DFT results

With HSE06, we obtain for Nb4InC2Te (P-6m2) (remark: doubtful: it includes the strain energy of another functional's geometry) an E_form of -0.52 eV/atom.

Calculations on ZnAlGaSe₄ (I-4, No. 82) with PET-OMAD-S (machine-learned potential) yield an E_form of -0.70 eV/atom.

With PET-OMat-S (machine-learned potential), we obtain for Ti₃TaAl₂C₂ (P3m1, No. 156) an E_form of -0.71 eV/atom.

Calculations on In₂Ga₂AlP₅ (Imm2, No. 44) with r2SCAN yield an E_form of -0.49 eV/atom.

With AM05, we obtain for Hf₂PdCu₂ (I4/mmm, No. 139) (remark: doubtful: it includes the strain energy of another functional's geometry) an E_form of -0.29 eV/atom.

Calculations on RbCsI₂Se₆ (Pm, No. 6) with HSE06 (remark: doubtful) yield an E_form of -0.44 eV/atom.

With r2SCAN, we obtain for In3PAsSb (P3m1) an E_form of -0.29 eV/atom.

With PBEsol, we obtain for ZrTiGe₂O₈ (Immm, No. 71) an E_form of -2.47 eV/atom.

Calculations on Tl₃InP₂Sb₂ (C2, No. 5) with optB88-vdW (remark: doubtful: it includes the strain energy of another functional's geometry) yield an E_form of 0.15 eV/atom.

With r2SCAN, we obtain for BaLaPt₂Zn₂ (P-3m1, No. 164) an E_form of -0.86 eV/atom.

Calculations on Ti2AlN (R3m) with PBEsol+SOC (remark: doubtful: it includes the strain energy of another functional's geometry) yield an E_form of -1.28 eV/atom.

With LDA, we obtain for Ge₅Si₃ (R3m, No. 160) (remark: doubtful: it includes the strain energy of another functional's geometry) an E_form of 0.03 eV/atom.

Calculations on CuNbAl₂ (P4/mmm, No. 123) with LDA yield an E_form of -0.36 eV/atom.

Calculations on ZrGe (zirconium monogermanide) (Fm-3m, No. 225) with HSE06 (remark: doubtful: it includes the strain energy of another functional's geometry) yield an E_form of -0.85 eV/atom.

Calculations on BaPtCd₃ (I4mm, No. 107) with TM yield an E_form of -0.31 eV/atom.

Calculations on RbCdIrBrCl₅ (P1, No. 1) with TM yield an E_form of -1.10 eV/atom.